DFT results

(110) Y4IrAg3 surface (P4/mmm), 12.4 Å thick layer
functional: PET-OMat-S (machine-learned potential)
specific surface energy: 0.8 J/m2

(001) YAgSnTe3 surface (P21/m), 9.4 Å thick layer
functional: r2SCAN+SOC
remark: doubtful: it includes the strain energy of another functional's geometry
specific surface energy: 0.3 J/m2